DFT results

r2SCAN+rVV10 gives Bi2In2Te5 [P-3m1, #164] a tellurium 5s occupation number per atom of 1.8, an occupied Te 5s band center relative to the Fermi level of -11.43 eV, a tellurium 5p occupation number per atom of 4.3 and an occupied Te 5p band center relative to the Fermi level of -3.01 eV.

r2SCAN+rVV10 predicts that C14H18ClN3O4 [P-1] has a carbon 2p occupation number per atom of 2.7, a centre of gravity of the occupied C 2p states with respect to the top of the valence band of -4.99 eV, a hydrogen 1s occupation number per atom of 0.6, a centre of gravity of the occupied H 1s states with respect to the top of the valence band of -6.07 eV, an oxygen 2p occupation number per atom of 4.8 and a centre of gravity of the occupied O 2p states with respect to the top of the valence band of -3.97 eV.

r2SCAN+U+rVV10 gives MnMoO6Te [P21212, #18] a tellurium 5p occupation number per atom of 1.8, a centre of gravity of the occupied Te 5p states with respect to the top of the valence band of -5.07 eV, an oxygen 2p occupation number per atom of 4.9 and a centre of gravity of the occupied O 2p states with respect to the top of the valence band of -3.55 eV.

DFT (r2SCAN) gives AgAu2Ga [P21/c, #14] a gallium 4p occupation number per atom of 2.3 and an occupied Ga 4p band center relative to the Fermi level of -4.30 eV.

DFT (r2SCAN) gives AsF6KRb2 [Fm-3m, #225] an arsenic 4p occupation number per atom of 1.2, a centre of gravity of the occupied As 4p states with respect to the top of the valence band of -5.55 eV, a fluorine 2p occupation number per atom of 5.7 and a centre of gravity of the occupied F 2p states with respect to the top of the valence band of -3.73 eV.

DFT (r2SCAN) predicts that Ag2Si2Sr [P4/nmm, #129] has a silver 4d occupation number per atom of 9.7, an occupied Ag 4d band center relative to the Fermi level of -5.46 eV, a silicon 3p occupation number per atom of 3.3 and an occupied Si 3p band center relative to the Fermi level of -2.69 eV.

DFT (r2SCAN) predicts that B4RhYb [Pbam, #55] has a boron 2p occupation number per atom of 2.4 and an occupied B 2p band center relative to the Fermi level of -4.68 eV.

DFT (r2SCAN) gives AgCuHgS4Si [I-4, #82] a silver 4d occupation number per atom of 9.8, a centre of gravity of the occupied Ag 4d states with respect to the top of the valence band of -3.35 eV, a copper 3d occupation number per atom of 9.8, a centre of gravity of the occupied Cu 3d states with respect to the top of the valence band of -1.45 eV, a mercury 5d occupation number per atom of 10 and a centre of gravity of the occupied Hg 5d states with respect to the top of the valence band of -7.06 eV.

r2SCAN+rVV10 gives C6H16Cl2N2 [P21/c] a chlorine 3p occupation number per atom of 5.7 and a centre of gravity of the occupied Cl 3p states with respect to the top of the valence band of -0.42 eV.

DFT (r2SCAN) gives In2La3NiRh2Sn [Amm2, #38] a tin 5s occupation number per atom of 1.3, an occupied Sn 5s band center relative to the Fermi level of -7.60 eV, a tin 5p occupation number per atom of 2.8 and an occupied Sn 5p band center relative to the Fermi level of -2.66 eV.

DFT (r2SCAN) predicts that BCoRu2Zr [P4/mmm, #123] has a zirconium 4d occupation number per atom of 2.8, an occupied Zr 4d band center relative to the Fermi level of -2.72 eV, a cobalt 3d occupation number per atom of 7.7, an occupied Co 3d band center relative to the Fermi level of -2.43 eV, a ruthenium 4d occupation number per atom of 7.3 and an occupied Ru 4d band center relative to the Fermi level of -2.70 eV.

r2SCAN+rVV10 predicts that C4H4MnN8O2 [P21/c, #14] has a manganese 3d occupation number per atom of 5.2, a centre of gravity of the occupied Mn 3d states with respect to the top of the valence band of -2.21 eV, a carbon 2p occupation number per atom of 2.5, a centre of gravity of the occupied C 2p states with respect to the top of the valence band of -6.89 eV, an oxygen 2p occupation number per atom of 4.5 and a centre of gravity of the occupied O 2p states with respect to the top of the valence band of -4.72 eV.

DFT (r2SCAN) gives Ti3P-type Nb3Si [P42/n] a niobium 4d occupation number per atom of 4.2, an occupied Nb 4d band center relative to the Fermi level of -2.06 eV, a silicon 3p occupation number per atom of 2.9 and an occupied Si 3p band center relative to the Fermi level of -3.39 eV.

DFT (r2SCAN) gives Cu5Pd2Rh [I4/mmm, #139] a rhodium 4d occupation number per atom of 8.6, an occupied Rh 4d band center relative to the Fermi level of -2.14 eV, a palladium 4d occupation number per atom of 9.5, an occupied Pd 4d band center relative to the Fermi level of -2.58 eV, a copper 3d occupation number per atom of 9.8 and an occupied Cu 3d band center relative to the Fermi level of -2.32 eV.

r2SCAN+rVV10 predicts that IrLa4STe2 [P2/m, #10] has a tellurium 5s occupation number per atom of 1.6, an occupied Te 5s band center relative to the Fermi level of -11.70 eV, a tellurium 5p occupation number per atom of 4.4, an occupied Te 5p band center relative to the Fermi level of -3.38 eV, a sulfur 3p occupation number per atom of 4.6 and an occupied S 3p band center relative to the Fermi level of -4.41 eV.

r2SCAN+rVV10 gives Cr4Te8Ti [P-3m1, #164] a chromium 3d occupation number per atom of 4.9, an occupied Cr 3d band center relative to the Fermi level of -2.33 eV, a titanium 3d occupation number per atom of 2.8, an occupied Ti 3d band center relative to the Fermi level of -2.49 eV, a tellurium 5s occupation number per atom of 1.8 and an occupied Te 5s band center relative to the Fermi level of -11.40 eV.